PET-MAD-S 1.6+D3(BJ) (machine-learned potential) run on BiSbS₂Te [P2/m] finished: formation energy per atom = -0.28 eV per atom
DFT-PBE run on Ir₃PtAg₄ [P-6m2] finished: formation energy per atom = 0.28 eV per atom
PET-OMat-S (machine-learned potential) run on shandite Ni₃Sn₂S₂ finished: formation energy per atom = -0.40 eV per atom
optB88-vdW run on 3R-NbS2 [R3m] finished: formation energy per atom = -1.24 eV per atom [expt.: NbS2 (phase not stated): formation enthalpy = -356 kJ/mol (298.15 K)]
rev-vdW-DF2 run on ZnTiAs2S8 [C2], sheet, 1 layer finished: formation energy per atom = -0.40 eV per atom
WC run on NaMoO₂ [R-3m] (remark: doubtful: it includes the strain energy of another functional's geometry) finished: formation energy per atom = -1.72 eV per atom
DFT-PBEsol run on LiSi₂N₃ [Cmc2₁] finished: formation energy per atom = -1.29 eV per atom
PET-OMat-S+D3(BJ) (machine-learned potential) run on Mg3Zn5Se6Te2 [P1] finished: formation energy per atom = -0.76 eV per atom
WC run on Pb₃Sn₂S₄Se [R3m] (remark: doubtful: it includes the strain energy of another functional's geometry) finished: formation energy per atom = -0.59 eV per atom
PET-OMat-S (machine-learned potential) run on PbSi2CGe2 [Cm] finished: formation energy per atom = 0.45 eV per atom
DFT-PBE run on HfTiV₂O₈ [C222] (remark: doubtful: it includes the strain energy of another functional's geometry) finished: formation energy per atom = -2.77 eV per atom
optB86b-vdW run on Bi4S3Te3 [Cm], sheet, 1 layer (remark: doubtful: it includes the strain energy of another functional's geometry) finished: formation energy per atom = -0.26 eV per atom
DFT-r2SCAN run on Cu₃TaTeSe₃ [R3m] (remark: doubtful: it includes the strain energy of another functional's geometry) finished: formation energy per atom = -0.53 eV per atom
DFT-PBE run on NaCl-type InTe (remark: doubtful: it includes the strain energy of another functional's geometry) finished: formation energy per atom = -0.28 eV per atom [expt.: InTe (I4/mcm): formation enthalpy = -17.2 kcal/mol (298 K)]
DFT-r2SCAN run on AuCuSn₂ [R3] finished: formation energy per atom = -0.06 eV per atom
PET-OMat-S (machine-learned potential) run on CoNiGeSi [Pmc2₁] finished: formation energy per atom = -0.37 eV per atom
DFT-PBE run on Ta₂O₅ [Cmmm] (remark: doubtful: it includes the strain energy of another functional's geometry) finished: formation energy per atom = -2.85 eV per atom [expt.: Ta2O5 (phase not stated): formation enthalpy = -488.8 kcal/mol (298 K, combustion calorimetry)]
DFT-r2SCAN run on ZrTiSi₂ [P2₁/m] finished: formation energy per atom = -0.86 eV per atom
optB88-vdW run on FePd₂Co₃Ni₃ [P31m] (remark: doubtful: it includes the strain energy of another functional's geometry) finished: formation energy per atom = 0.06 eV per atom
DFT-PBE run on CoNiSbI [P3m1] (remark: doubtful: it includes the strain energy of another functional's geometry) finished: formation energy per atom = 0.27 eV per atom
DFT-PBE run on HfWVC₃ [P3m1] finished: formation energy per atom = -0.42 eV per atom
MACE-MPA-0 (machine-learned potential) run on HfZrO₄ [Pc] finished: formation energy per atom = -3.63 eV per atom
r²SCAN+D3(BJ)-ATM run on AgAu₃As₄O₁₂ [C2] (remark: doubtful: it includes the strain energy of another functional's geometry) finished: formation energy per atom = -0.75 eV per atom
DFT-PBE run on AuAsO₄ [C2/c] (remark: doubtful) finished: formation energy per atom = -0.73 eV per atom
DFT (LDA) run on InGaN₂ [Pm] finished: formation energy per atom = -0.58 eV per atom
DFT-PBEsol run on Ga₄Al₄P₃N₅ [I-42m] (remark: doubtful: it includes the strain energy of another functional's geometry) finished: formation energy per atom = -0.59 eV per atom
DFT-PBEsol run on Bi₅Si₃ [Pm-3m] finished: formation energy per atom = 0.39 eV per atom
DFT-r2SCAN run on In₃Al₃As₂Sb₄ [Cm] (remark: doubtful: it includes the strain energy of another functional's geometry) finished: formation energy per atom = -0.26 eV per atom
PET-OMAD-S (machine-learned potential) run on TaWS₂Se₂ [Cm] (remark: doubtful: it includes the strain energy of another functional's geometry) finished: formation energy per atom = -0.86 eV per atom
r²SCAN+D3(BJ) run on Al2TeSe [R3m] (remark: doubtful: it includes the strain energy of another functional's geometry) finished: formation energy per atom = -0.58 eV per atom
DFT-PBE run on RuNiSi₂ [P2₁] (remark: doubtful: it includes the strain energy of another functional's geometry) finished: formation energy per atom = -0.57 eV per atom
SevenNet-0 (machine-learned potential) run on SnHfO₃ [R-3], sheet, 1L (remark: doubtful: it includes the strain energy of another functional's geometry) finished: formation energy per atom = -2.61 eV per atom